First-principles data

When triisobutylaluminium adsorbed on a full inhibitor layer of aniline (bound by aniline → C6H6N* + ½ H2; 1.9 per nm²) on clean ruthenium (0001) surface (1.57 nm² cell, gas at 10 Pa) is calculated with transition-state theory on rev-vdW-DF2//r2SCAN+rVV10 (remark: not checked against measurements; with estimated vibrations), the log10 of the equilibrium fractional coverage by the intact molecule, ignoring reactions (250 °C) is 0.0.
When bis(acetylacetonato)dioxomolybdenum adsorbed on TiN(111), with a full layer of O in the places of the next N, and H on one O in three (1.62 nm² cell, gas at 10 Pa) is calculated with transition-state theory on rev-vdW-DF2//r2SCAN+rVV10 (remark: not checked against measurements; includes a rearrangement of the surface), the log10 of the equilibrium fractional coverage by the intact molecule, ignoring reactions (250 °C) is -4.4.
When MoO2Cl2 adsorbed on a full inhibitor layer of octylphosphonic acid (bound by OctPO3H2 + OH* → PC8H18O3* + H2O; 4.1 per nm²), less one molecule per cell, on amorphous SiO2 with 4.1 OH/nm² (1.45 nm² cell, gas at 10 Pa) is calculated with transition-state theory on r2SCAN+rVV10 (remark: not checked against measurements; one patch of a glass that a learned potential made; the reference layer relaxed to a lower form; the slab has a lower form; with estimated vibrations), the log10 of the equilibrium fractional coverage by the intact molecule, ignoring reactions (400 °C) is -10.2.
When MoO2Cl2 adsorbed on a full inhibitor layer of aniline (bound by aniline → aniline*; 1.3 per nm²) on bare Ir(111) (1.59 nm² cell, gas at 10 Pa) is calculated with transition-state theory on rev-vdW-DF2//r2SCAN+rVV10 (remark: not checked against measurements; with estimated vibrations), the log10 of the equilibrium fractional coverage by the intact molecule, ignoring reactions (400 °C) is 0.0.
We ran transition-state theory on r2SCAN+rVV10 on MoOCl4 adsorbed on a full inhibitor layer of aniline (bound by aniline → C6H6N* + ½ H2; 2.7 per nm²) on clean tungsten (110) surface (1.48 nm² cell, gas at 10 Pa) (remark: not checked against measurements; the inhibitors move aside, over an unknown barrier; with estimated vibrations) and found that its log10 of the equilibrium fractional coverage by the intact molecule, ignoring reactions (400 °C) is 0.0.
When tricarbonyl(trimethylenemethane)ruthenium adsorbed on clean TiC(100) (1.21 nm² cell, gas at 10 Pa) is calculated with transition-state theory on r2SCAN+rVV10 (remark: not checked against measurements; a lower, reacted state exists), the log10 of the equilibrium fractional coverage by the intact molecule, ignoring reactions (250 °C) is -0.3.
When diethylzinc adsorbed on a full inhibitor layer of butanethiol (bound by BuSH + OH* → C4H9S* + H2O; 3.3 per nm²) on amorphous HfO2 with 6.7 OH/nm² (1.19 nm² cell, gas at 10 Pa) is calculated with transition-state theory on r2SCAN+rVV10 (remark: not checked against measurements; one patch of a glass that a learned potential made; with estimated vibrations), the log10 of the equilibrium fractional coverage by the intact molecule, ignoring reactions (250 °C) is -7.6.
When (1-ethyl-1,4-cyclohexadiene)(ethylbenzene)ruthenium adsorbed on amorphous Si3N4 with 4.3 F and 4.3 NH per nm² (1.16 nm² cell, gas at 10 Pa) is calculated with transition-state theory on rev-vdW-DF2//r2SCAN+rVV10 (remark: not checked against measurements; crowded by its periodic images; one patch of a glass that a learned potential made; the slab has a lower form), the log10 of the equilibrium fractional coverage by the intact molecule, ignoring reactions (250 °C) is -7.2.
When bis(ethylcyclopentadienyl)ruthenium adsorbed on a full inhibitor layer of (dimethylamino)trimethylsilane (bound by SiMe3(NMe2) + H* → SiC3H9* + C2H7N; 2.3 per nm²), less one molecule per cell, on rutile SnO2(110) bearing 4.7 on-top (terminal) OH and 4.7 bridging OH per square nanometre (1.29 nm² cell, gas at 10 Pa) is calculated with transition-state theory on r2SCAN+rVV10 (remark: not checked against measurements; sensitive to the slab's thickness; with estimated vibrations), the log10 of the equilibrium fractional coverage by the intact molecule, ignoring reactions (250 °C) is -5.7.
We ran transition-state theory on HSE06-D3(BJ)//r2SCAN+rVV10 on diethylzinc adsorbed on a full inhibitor layer of aniline (bound by aniline + OH* → C6H6N* + H2O; 4.5 per nm²) on amorphous Al2O3 with 7.2 OH/nm² (1.11 nm² cell, gas at 10 Pa) (remark: not checked against measurements; one patch of a glass that a learned potential made; the slab has a lower form; with estimated vibrations) and found that its log10 of the equilibrium fractional coverage by the intact molecule, ignoring reactions (250 °C) is -8.9.
When tetrakis(dimethylamido)hafnium adsorbed on a full inhibitor layer of butylphosphonic acid (bound by BuPO3H2 + OH* → PC4H10O3* + H2O; 1.4 per nm²), less one molecule per cell, on amorphous WO3 with 4.1 OH/nm² (model of the native oxide on W) (1.46 nm² cell, gas at 10 Pa) is calculated with transition-state theory on r2SCAN+rVV10 (remark: not checked against measurements; one patch of a glass that a learned potential made; with estimated vibrations), the log10 of the equilibrium fractional coverage by the intact molecule, ignoring reactions (250 °C) is -5.6.
When tricarbonyl(trimethylenemethane)ruthenium adsorbed on a full inhibitor layer of butanethiol (bound by BuSH + NH2* → C4H9S* + NH3; 3.4 per nm²), less one molecule per cell, on Si(100)-(2×1), with one NH2 and one H on each dimer, and every NH2 on the same side of the row (1.18 nm² cell, gas at 10 Pa) is calculated with transition-state theory on optB88-vdW//r2SCAN+rVV10 (remark: not checked against measurements; with estimated vibrations), the log10 of the equilibrium fractional coverage by the intact molecule, ignoring reactions (250 °C) is -6.6.
When MoO2Cl2 adsorbed on a full inhibitor layer of butanethiol (bound by BuSH → C4H9S* + ½ H2; 7.0 per nm²), less one molecule per cell, on clean rhodium (111) surface (0.99 nm² cell, gas at 10 Pa) is calculated with transition-state theory on optB88-vdW//r2SCAN+rVV10 (remark: not checked against measurements; its electronic state is in doubt; r2SCAN+rVV10's magnetism here may be an artefact; the reference layer relaxed to a lower form; with estimated vibrations), the log10 of the equilibrium fractional coverage by the intact molecule, ignoring reactions (400 °C) is -7.3.
When tricarbonyl(trimethylenemethane)ruthenium adsorbed on a full inhibitor layer of butylphosphonic acid (bound by BuPO3H2 + OH* → PC4H10O3* + H2O; 4.7 per nm²) on amorphous Ta2O5 with 4.7 OH/nm² (1.27 nm² cell, gas at 10 Pa) is calculated with transition-state theory on optB88-vdW//r2SCAN+rVV10 (remark: not checked against measurements; one patch of a glass that a learned potential made; the slab has a lower form; with estimated vibrations), the log10 of the equilibrium fractional coverage by the intact molecule, ignoring reactions (250 °C) is -7.6.
When bis(ethylcyclopentadienyl)ruthenium adsorbed on a full inhibitor layer of butanethiol (bound by BuSH + OH* → C4H9S* + H2O; 5.5 per nm²), less one molecule per cell, on hydroxyl-covered wurtzite ZnO(0001) (bridging OH coverage 5.6 nm⁻²) (1.44 nm² cell, gas at 10 Pa) is calculated with transition-state theory on r2SCAN+rVV10 (remark: not checked against measurements; the polar slab has an unscreened field; with estimated vibrations), the log10 of the equilibrium fractional coverage by the intact molecule, ignoring reactions (250 °C) is -9.5.
When trichloro(cyclopentadienyl)hafnium adsorbed on distorted bare cubic TaN(100) surface (1.54 nm² cell, gas at 10 Pa) is calculated with transition-state theory on rev-vdW-DF2//r2SCAN+rVV10 (remark: not checked against measurements; a structure isn't fully relaxed; its electronic state is in doubt; the ideal slab's distortion is peculiar to this cell), the log10 of the equilibrium fractional coverage by the intact molecule, ignoring reactions (250 °C) is 0.0.
When H2 adsorbed on a full inhibitor layer of CF3COOH (bound by CF3COOH → C2O2F3* + ½ H2; 6.1 per nm²) on clean copper (111) surface (1.48 nm² cell, gas at 10 Pa) is calculated with transition-state theory on rev-vdW-DF2//r2SCAN+rVV10 (remark: r2SCAN+rVV10 missed its lab check on layers' densities and losses), the log10 of the equilibrium fractional coverage by the intact molecule, ignoring reactions (250 °C) is -12.2.
We ran transition-state theory on optB88-vdW//r2SCAN+rVV10 on H2O adsorbed on a full inhibitor layer of butanal (bound by butanal → C4H7O* + H*; 3.8 per nm²) on bare TiSi2 (C54) (001) (1.57 nm² cell, gas at 10 Pa) (remark: r2SCAN+rVV10 missed its lab check on layers' densities and losses; the slab has a lower form) and found that its log10 of the equilibrium fractional coverage by the intact molecule, ignoring reactions (250 °C) is -5.6.
When tricarbonyl(trimethylenemethane)ruthenium adsorbed on a full inhibitor layer of acetic acid (bound by AcOH → C2H3O* + O* + ½ H2; 3.9 per nm²), less one molecule per cell, on clean molybdenum (110) surface (1.54 nm² cell, gas at 10 Pa) is calculated with transition-state theory on r2SCAN+rVV10 (remark: not checked against measurements; it binds more strongly between the inhibitors; rates may be too high at low temperature; with estimated vibrations), the log10 of the equilibrium fractional coverage by the intact molecule, ignoring reactions (250 °C) is -7.8.